harmonic transition-state theory on rev-vdW-DF2 run on reaction Ni(EtCp)2* → Ni(cyclo[C(CHCH3)CHCHCHCH])(EtCp)* + H* on Al/Ni-terminated NiAl(110) precovered with 1.8 CH3CH(CH2)CH3 per nm², surface cell area 1.64 nm² (remark: this method missed its lab check on clean surfaces' barriers; may be too fast, as any rise to the separated fragments isn't counted) finished: base-10 logarithm of the forward reaction rate constant in s⁻¹ at 200 °C = 6.2, base-10 logarithm of the forward reaction rate constant in s⁻¹ at 300 °C = 7.4, base-10 logarithm of the forward reaction rate constant in s⁻¹ at 400 °C = 8.3
harmonic transition-state theory on optB88-vdW//rev-vdW-DF2 run on reaction Ru(C6H6)(chd)* → Ru(C6H6)* + chd* on Al-terminated RuAl(100) precovered with 22.3 Ru per nm², 1.61 nm² cell, chd: 1,3-cyclohexadiene (remark: the same calculation in rev-vdW-DF2 missed its lab check on clean surfaces' barriers; the surface itself rearranges; an adsorbate's ring lies on the surface, and has nearly left its metal; it may split as it lands; the search may have missed a lower arrangement of the layer; no saddle, and the path may rise further; may be too fast, as any rise to the separated fragments isn't counted) finished: base-10 logarithm of the forward reaction rate constant in s⁻¹ at 200 °C = -4.6, base-10 logarithm of the forward reaction rate constant in s⁻¹ at 300 °C = -1.4, base-10 logarithm of the forward reaction rate constant in s⁻¹ at 400 °C = 0.8
harmonic transition-state theory on rev-vdW-DF2 run on surface reaction Ir(cyclo[CCHCHCHCH])(cod)(ads) → Ir(cod)(ads) + cyclo[CCHCHCHCH](ads) on Ir(100), cod: 1,5-cyclooctadiene (remark: this method missed its lab check on barriers; an adsorbate's ring lies on the surface, and has nearly left its metal; only an estimate, as no saddle converged) finished: base-10 logarithm of the forward reaction rate constant in s⁻¹ at 200 °C = 9.3, base-10 logarithm of the forward reaction rate constant in s⁻¹ at 300 °C = 9.9, base-10 logarithm of the forward reaction rate constant in s⁻¹ at 400 °C = 10.3
harmonic transition-state theory on rev-vdW-DF2 run on reaction N2H4* + Cl* → NH2NH* + HCl* on Mo(321) precovered with 7.2 Cl per nm², surface cell area 1.11 nm² (remark: this method missed its lab check on clean surfaces' barriers; the barrier may be too high, as the path starts above the reactants' lowest state) finished: log10 of the forward rate constant in site⁻¹ s⁻¹ at 200 °C and unit coverages = -3.2, log10 of the forward rate constant in site⁻¹ s⁻¹ at 300 °C and unit coverages = -0.2, log10 of the forward rate constant in site⁻¹ s⁻¹ at 400 °C and unit coverages = 1.9, log10 of the reverse rate constant in s⁻¹ at 300 °C, per site at unit coverages = 10.2